[r2SCAN+rVV10] otherwise uncovered (10-10) surface of GaN, reaction GaCl2* + H* → GaCl* + HCl(g) (elimination from an adsorbed fragment; the group's Cl leaves with the other site's H) at two bonded surface atoms (Ga-H and N-GaCl2), lateral cell area of 1.32 nm² (remark: the saddle covers only part of the step; the surface rearranged as it relaxed): Bader net atomic charge on the reacting H atom, transition state = -0.45 e, Bader net atomic charge on the reacting Cl atom, transition state = -0.61 e